{"formula": "amorphous HfO2 with 6.7 OH groups/nm²", "case": "Hf atom (in C7H12HfNO; bonded to N, O and 5 C, and to 2 O of the surface) of the adsorbed product of the step O-Hf(C5H5)(NMe2)2* + H2O → O-Hf(C5H5)(NMe2)(OH)* + HNMe2 (earlier: HfCp(NMe2)3 binds at O-H and loses NMe2 as HNMe2), surface coverage 0.84 nm⁻²", "xc": "HSE06 ΔSCF on r2SCAN+rVV10 geometries", "remark": "its lab check passed, but had no case like this; one small patch, and a learned potential made the glass; the product may have lower forms; less sure for a transition metal in a compound", "Hf 4f7/2 CLS relative to the substrate component [eV]": -0.13}